Calculated properties

Calculations on interstitial O near the interfaces of the HfO$_2$/SiO$_2$ stack on Si(110) (2.3 Å into the amorphous HfO2 from interface 3, the second interface of SiO2 with HfO2, bonded to 3 Hf + 1 O at charge 0, bonded to 2 Hf at charge -2, Fermi level at the VBM of Si, against O2 molecules) with HISS (remark: one site in one model; not converged with the cell's size; not checked against measurements) yield a ΔH$_f$ (q = -2) of 0.02 eV.

Calculations on nitrogen vacancy (V_N) in the vicinity of the Al$_2$SiO$_5$/GaN(0001) interface (6.2 Å into the GaN from interface 2, the N face, (000-1), of GaN against Al2SiO5, at a site bonded to 4 Ga, Fermi level at the VBM of GaN, against N2 molecules) with r2SCAN (remark: one site in one model; not checked against measurements) yield a ΔH$_f$ (q = +3) of 2.12 eV, a ΔH$_f$ (q = +2) of 2.03 eV, a ΔH$_f$ (q = +1) of 1.87 eV, a ΔH$_f$ (q = 0) of 4.19 eV and a ΔH$_f$ (q = -1) of 6.68 eV.

With rev-vdW-DF2, we obtain for H(ads) on Mo(321) carrying 1.2 preadsorbed ethylbenzene molecules per square nanometre (1.67 nm² cell, PhEt: ethylbenzene) (remark: this method missed its lab check on clean surfaces) a formation energy referenced to gas-phase H$_2$ of -0.79 eV.

Calculations on Rh(cyclo[CH2CHCHCHCHCH])(MeCp) adsorbed on Rh(100) with r2SCAN+rVV10//rev-vdW-DF2 (remark: the same calculation in rev-vdW-DF2 missed its lab check; a bond is so stretched that an adsorbate may be little more than its pieces) yield a formation energy, ΔE$_{form}$, using solid Rh, CH$_4$ gas and H$_2$ gas as references of 9.72 eV.

Calculations on a near-interfacial O vacancy in the am-Al$_2$O$_3$/ZnO(11$\bar{2}$0) heterostructure (2.4 Å into the ZnO from interface 2, at a site bonded to 4 Zn, Fermi level at the VBM of ZnO, against O2 molecules) with HSE06 (remark: one site in one model; not converged with the cell's size; not checked against measurements) yield a ΔH$_f$ (q = +2) of -0.05 eV, a ΔH$_f$ (q = +1) of 2.11 eV and a ΔH$_f$ (q = 0) of 3.89 eV.

Calculations on adsorbed IrCl(CO) on IrAl(110) (mixed Al/Ir termination, I precoverage 4.9 nm⁻²) (1.02 nm² surface supercell) with rev-vdW-DF2 (remark: this method missed its lab check on clean surfaces) yield a formation energy referenced to solid Ir and gas-phase CH$_4$, H$_2$O, HCl and H$_2$ of 1.15 eV and a weakening of adsorption relative to the clean surface (positive if weaker) of 0.44 eV.

With HSE06, we obtain for amorphous indium gallium zinc oxide (In:Ga:Zn = 3:1:1 in atomic ratio) with interstitial oxygen (site whose q = 0 optimized structure is a peroxide, cation distances 1.99 Å (Zn) and 2.18 Å (In) for one O, 2.15, 2.24 and 2.64 Å (all In) for the other, n-type limit with E$_F$ at the CBM, ½O$_2$ reservoir) (remark: a learned potential made the glass; not checked against measurements, and a related check on crystals missed; one site in one model; includes a lasting rearrangement of the glass) a charged-state formation energy (q = -2) of -0.35 eV.

With HSE06 (relaxed in HSE06), we obtain for amorphous indium gallium zinc oxide (In:Ga:Zn = 2:1:3 in atomic ratio) with interstitial oxygen (at a site where it rests at charge 0 as a peroxide ion, with O bonded to Zn at 1.98 Å, Zn at 2.06 Å, Zn at 2.07 Å, and O bonded to Zn at 1.92 Å, In at 2.20 Å, Fermi level at the conduction band minimum, against ½O2) (remark: a learned potential made the glass; not checked against measurements, and a related check on crystals missed; one site in one model) a charged-state formation energy (q = 0) of 0.65 eV, a charged-state formation energy (q = -1) of 0.19 eV and a charged-state formation energy (q = -2) of -1.02 eV.

With r2SCAN, we obtain for interstitial H near the interface of SiO$_2$ on Si$_{0.5}$Ge$_{0.5}$(001) strained to Si (1.1 Å into the amorphous SiO2 from interface 2, bonded to 1 O at charge +1, bonded to 1 Si at charge -1, Fermi level at the VBM of Si0.5Ge0.5, against H2 molecules) (remark: one site in one model; not checked against measurements) a ΔH$_f$ (q = +1) of 1.16 eV and a ΔH$_f$ (q = -1) of 1.14 eV.

With optB88-vdW//rev-vdW-DF2, we obtain for CH$_3$CH$_2$C adsorbed on Al/Cu-terminated θ-CuAl$_2$ (101) slab (remark: the same calculation in rev-vdW-DF2 missed its lab check) an E$_{form}$ using CH$_4$ gas and H$_2$ gas as references of 2.88 eV.

Calculations on CCCHCHCO adsorbed on the Ir(100) surface with rev-vdW-DF2 (remark: this method missed its lab check) yield a formation energy (gas-phase references: CH$_4$, H$_2$O, H$_2$) of 4.98 eV.

With HISS, we obtain for the Si vacancy near the interface of a SiO$_2$ layer on 4H-SiC(1$\bar{1}$00) (1.1 Å into the 4H-SiC from interface 2, at a site bonded to 3 C + 1 O, Fermi level at the VBM of 4H-SiC, against Si) (remark: one site in one model; includes a wider rearrangement of the stack; its rebonding leaves an atom further out short of a bond; not converged with the cell's size; not checked against measurements) a ΔH$_f$ (q = -3) of 16.91 eV and a ΔH$_f$ (q = -4) of 21.23 eV.

With r2SCAN+rVV10//rev-vdW-DF2, we obtain for CH$_2$CH$_2$OH on Me-amd-precovered Ru(0001) (3.1 Me-amd/nm²) (1.59 nm² cell, Me-amd: N,N'-dimethylacetamidinate) (remark: the same calculation in rev-vdW-DF2 missed its lab check on clean surfaces) a formation energy (gas-phase references: CH$_4$, H$_2$O, H$_2$) of 2.25 eV.

With HSE06, we obtain for interstitial O near the a-HfO$_2$/a-In$_2$O$_3$ interface (2.5 Å from interface 1 on the a-HfO$_2$ side, q = +2: 2 Hf + 1 O neighbours, q = -2: 3 Hf neighbours, E$_F$ = E$_{VBM}$(a-In$_2$O$_3$), O$_2$ molecule as reference) (remark: one site in one model; not checked against measurements) a ΔH$_f$ (q = +1) of 0.20 eV and a ΔH$_f$ (q = 0) of 0.83 eV.

With r2SCAN+rVV10//rev-vdW-DF2, we obtain for HfH(cyclo[CCHCHCHCH])Cl adsorbed on Hf/N-terminated HfN(100) (remark: the same calculation in rev-vdW-DF2 missed its lab check) an E$_f$ (vs. Hf(s), CH$_4$(g), HCl(g), H$_2$(g)) of 1.07 eV.

With r2SCAN, we obtain for the V_O+H complex in a-InTiO with In:Ti = 5:1 (site-averaged, Fermi level at the conduction band minimum (n-type limit), ½O$_2$ and ½H$_2$ references) (remark: a learned potential made the glass; not checked against measurements; single trapped electrons weren't searched, and may be lower in hybrids; some of its traps are shallow in r2SCAN, and may ionise in a larger cell; at some sites another trap is over 1 eV lower) a charged-state formation energy (q = -1) of 4.95 eV.

With HSE06, we obtain for Hf on Si's site near the interface of SiO2 on Si(001) (model 3) (1.7 Å into the amorphous SiO2 from interface 2, at a site bonded to 4 O, Fermi level at the VBM of Si, against hcp Hf and Si) (remark: one site in one model; a hybrid's energy for a metal is a doubtful reference; not checked against measurements) a ΔH$_f$ (q = 0) of -1.16 eV.

With RPBE//rev-vdW-DF2, we obtain for CH on the Si-terminated tetragonal WSi$_2$(112) surface at an initial N coverage of 12.1 atoms/nm² (1.24 nm² surface supercell) (remark: the same calculation in rev-vdW-DF2 missed its lab check on clean surfaces; the surface itself rearranges; the layer rearranges into a higher form than its reference, and a lower one may exist; the layer has a lower arrangement that the search missed; may include a further rebuilding of the surface) an E$_{form}$ using CH$_4$ gas and H$_2$ gas as references of 1.45 eV and a weakening of adsorption relative to the clean surface (positive if weaker) of 0.31 eV.

Calculations on CCCHCC adsorbed on Al/Co-terminated CoAl(110) precovered with 4.4 O per nm² (0.91 nm² cell) with RPBE//rev-vdW-DF2 (remark: the same calculation in rev-vdW-DF2 missed its lab check on clean surfaces; the layer rearranges into a lower form than its reference) yield an E$_{form}$ using CH$_4$ gas and H$_2$ gas as references of 8.51 eV and a weakening of adsorption relative to the clean surface (positive if weaker) of 0.05 eV.

With PBEsol on r2SCAN geometries, we obtain for the point defect $\mathrm{V_{Si}}^{0}$ in iridium monosilicide (IrSi) [Pnma, orthorhombic] (element-rich limits at μ$_i$ = μ$_i$(pure element) or where a vacancy formation energy reaches zero, other compounds neglected) (remark: not checked against measurements) a formation energy under Ir-rich conditions of 2.17 eV and a formation energy under Si-rich conditions of 3.62 eV.

With RPBE//rev-vdW-DF2, we obtain for Al(acac)(CH3) adsorbed on Al/Cu-terminated η2-CuAl(001) (axes b < c < a) (acac: acetylacetonate) (remark: the same calculation in rev-vdW-DF2 missed its lab check) an E$_f$ (vs. Al(s), CH$_4$(g), H$_2$O(g), H$_2$(g)) of 4.51 eV.

Calculations on interstitial O in amorphous In-Ga-Zn oxide (In:Ga:Zn = 10:1:1) (at a site where it rests at charge 0 as a peroxide ion, with O bonded to In at 2.17 Å, In at 2.21 Å, and O bonded to In at 2.16 Å, In at 2.24 Å, Fermi level at the conduction band minimum, against ½O2) with r2SCAN (remark: a learned potential made the glass; not checked against measurements, and a related check on crystals missed; a single hole may be bound too weakly; one site in one model) yield a charged-state formation energy (q = -1) of 0.59 eV.

With optB88-vdW//rev-vdW-DF2, we obtain for CH$_3$N(CH$_2$)CH$_2$CH$_2$N adsorbed on the Co/Si termination of CoSi$_2$(110) (remark: the same calculation in rev-vdW-DF2 missed its lab check) a formation energy (gas-phase references: CH$_4$, NH$_3$, H$_2$) of 2.59 eV.

With HISS, we obtain for interstitial Ag near the a-HfO$_2$/a-InGaZn$_4$O$_7$ interface (3.7 Å into the amorphous InGaZn4O7 from interface 2, bonded to 4 O at charge +5, bonded to 3 O + 3 Zn at charge +1, Fermi level at the VBM of amorphous InGaZn4O7, against fcc Ag) (remark: one site in one model; includes a wider rearrangement of the stack; the defect moves or rebonds away from this site; not converged with the cell's size; its depth differs with its charge; a hybrid's energy for a metal is a doubtful reference; not checked against measurements) a ΔH$_f$ (q = +5) of -7.12 eV.

Calculations on cyclo[C(CH3)CH(SiI)CHCHCH] adsorbed on Sc/Si-terminated ScSi(010) (axes c < a < b) with optB88-vdW//rev-vdW-DF2 (remark: the same calculation in rev-vdW-DF2 missed its lab check; an adsorbate has partly split; some starts fell apart, so it may be short-lived) yield a reaction energy of formation from gaseous CH$_4$, SiH$_4$, HI and H$_2$ of 4.43 eV.

With r2SCAN, we obtain for a Ga vacancy near the interface of SiO2 on the polar faces of GaN (3.9 Å into the GaN from interface 2, the N face, (000-1), of GaN against SiO2, at a site bonded to 4 N, Fermi level at the VBM of GaN, against α-Ga) (remark: one site in one model; not checked against measurements) a ΔH$_f$ (q = 0) of 7.37 eV, a ΔH$_f$ (q = -1) of 8.24 eV and a ΔH$_f$ (q = -2) of 9.52 eV.

With r2SCAN, we obtain for interstitial O near the interface of Si2N2O on Si(001) (4.4 Å into the amorphous Si2N2O from interface 1, bonded to 2 Si at charge 0, bonded to 3 Si at charge -2, Fermi level at the VBM of Si, against O2 molecules) (remark: one site in one model; includes a wider rearrangement of the stack; not checked against measurements) a ΔH$_f$ (q = 0) of -1.91 eV.

With r2SCAN+rVV10//rev-vdW-DF2, we obtain for Pt(CH3)3Cp adsorbed on Si-terminated PtSi(011) (axes b < a < c) precovered with 5.7 Cl per nm² (1.58 nm² cell) (remark: the same calculation in rev-vdW-DF2 missed its lab check on clean surfaces) a formation energy (against Pt(CH3)3Cp(g)) of -0.49 eV.

With rev-vdW-DF2, we obtain for cyclo[CH2CHCHCHCHCH] adsorbed on Pt(111) (remark: this method missed its lab check) an E$_{form}$ using CH$_4$ gas and H$_2$ gas as references of 4.22 eV.

With RPBE//rev-vdW-DF2, we obtain for SiH2Br adsorbed on Si-terminated HfSi(210) (axes b < c < a) (remark: the same calculation in rev-vdW-DF2 missed its lab check) a formation energy (gas-phase references: SiH$_4$, HBr, H$_2$) of -1.37 eV.

With r2SCAN+rVV10, we obtain for an O vacancy near the interface of amorphous HfO$_2$ on monolayer MoS$_2$ (a-HfO$_2$, distance to interface 2: 6.1 Å, site coordination: 3 Hf, E$_F$ = E$_{VBM}$(ML MoS$_2$), reference: O$_2$ molecule) (remark: one site in one model; not converged with the cell's size; a lower structure may be missing; not checked against measurements) a ΔH$_f$ (q = +2) of 0.58 eV.

With optB88-vdW//rev-vdW-DF2, we obtain for CH2 adsorbed on Ni-terminated δ-Ni2Si(100) (axes b < a < c) precovered with 7.6 CH3 per nm² (1.05 nm² cell) (remark: the same calculation in rev-vdW-DF2 missed its lab check on clean surfaces; the search may have missed a lower arrangement of the layer) an E$_{form}$ using CH$_4$ gas and H$_2$ gas as references of 1.86 eV and a weakening of adsorption relative to the clean surface (positive if weaker) of 0.85 eV.